Simulation summary

Crystal & Space group & Functional & Θ$_{D}$ (elastic) [K] \\
\hline
K2O6IBr & Cm & GGA-PBEsol & 264.0 \\
C$_{2}$CaHgO$_{6}$ & R$\bar{3}$ & GGA-PBEsol & 304.3 \\
In$_{4}$NSb$_{3}$ & P$\bar{4}$m2 & GGA-PBEsol & 177.3 \\
Ge$_{2}$Si$_{2}$Sn & Cm & SevenNet-0 (machine-learned potential) & 248.7 \\